Task: estimate the phonons alone in r2SCAN, at 300 K result for HfTaCN (space group No. 160).
Answer: r2SCAN electron mean free path at 300 K 4.0 nm

Task: estimate the r2SCAN+rVV10 result for SnO (tin oxide) (space group No. 31).
Answer: static dielectric constant κ 12
In the lab, SnO (tP4, P4/nmm) shows a static permittivity of 9.72.